{"compound": "single Ir adatom at an A-type step on Ir(111) with Sn in every other edge site", "method": "transition-state theory on PBEsol with r²SCAN+rVV10's prefactor", "remark": "the same calculation in r2SCAN+rVV10 missed its lab check on barriers; the adatom is metastable, as it's lower once it enters or rearranges the surface; the added element's arrangement is assumed", "k_edge per path for hopping along the step foot (T = 25 °C) [s⁻¹]": 1.3e-08, "k_edge per path for hopping along the step foot (T = 100 °C) [s⁻¹]": 0.00017, "k_edge per path for hopping along the step foot (T = 250 °C) [s⁻¹]": 8.6, "k_edge per path for hopping along the step foot (T = 400 °C) [s⁻¹]": 3400}
{"compound": "a single Cu adatom at a B step (with a triangular microfacet), with In in every second site of its edge, of Cu(111)", "method": "transition-state theory on PBEsol with r²SCAN+rVV10's prefactor", "remark": "the same calculation in r2SCAN+rVV10 missed its lab check on barriers; the adatom is metastable, as it's lower once it enters or rearranges the surface; the added element's arrangement is assumed", "k_edge per path for hopping along the step foot (T = 25 °C) [s⁻¹]": 850000, "k_edge per path for hopping along the step foot (T = 100 °C) [s⁻¹]": 1.7e+07, "k_edge per path for hopping along the step foot (T = 250 °C) [s⁻¹]": 5.4e+08, "k_edge per path for hopping along the step foot (T = 400 °C) [s⁻¹]": 3.7e+09}
{"compound": "homoepitaxial Ru adatom at the A step of Ru(0001) (square microfacet, Cu in every third edge site)", "method": "transition-state theory on RPBE with PBEsol's prefactor", "remark": "the same calculation in r2SCAN+rVV10 missed its lab check on barriers; the added element's arrangement is assumed", "k_edge per path for hopping along the step foot (T = 25 °C) [s⁻¹]": 2.2e-12, "k_edge per path for hopping along the step foot (T = 100 °C) [s⁻¹]": 1.8e-07, "k_edge per path for hopping along the step foot (T = 250 °C) [s⁻¹]": 0.073, "k_edge per path for hopping along the step foot (T = 400 °C) [s⁻¹]": 93}
{"compound": "a single Rh adatom at an A step (with a square microfacet), with Sn in every second site of its edge, of Rh(111)", "method": "transition-state theory on PBEsol", "remark": "the same calculation in r2SCAN+rVV10 missed its lab check on barriers; the added element's arrangement is assumed", "k_edge per path for hopping along the step foot (T = 25 °C) [s⁻¹]": 5.5, "k_edge per path for hopping along the step foot (T = 100 °C) [s⁻¹]": 1300, "k_edge per path for hopping along the step foot (T = 250 °C) [s⁻¹]": 700000, "k_edge per path for hopping along the step foot (T = 400 °C) [s⁻¹]": 2.3e+07}